Computed values

According to rev-vdW-DF2//r2SCAN+rVV10, the reaction Ge-O-H* + Sn(NMe2)4 → Ge-O-Sn(NMe2)3* + HNMe2 (next cycle's ligand exchange; following O-H* + GeCl4 → O-GeCl3* + HCl and then O-GeCl3* + H2O → O-GeCl2(OH)* + HCl and then O-GeCl2(OH)* + H2O → O-GeCl(OH)2* + HCl and then O-GeCl(OH)2* + H2O → O-Ge(OH)3* + HCl; the grafted Ge is bonded to one O of the surface) on OH-terminated α-cristobalite SiO2(101) with 4.9 OH nm⁻² as single silanols (1.63 nm² cell) (remark: r2SCAN+rVV10 missed its lab check on barriers; a lower path may exist) has an activation energy from the adsorbed state of 0.44 eV, an energy of the activated complex with the isolated reactants taken as zero of -1.15 eV, an activation barrier for the reverse reaction, starting from the adsorbed products of 0.72 eV and an overall Ea (max. rise from any state to a later state, incl. desorption) of 0.78 eV.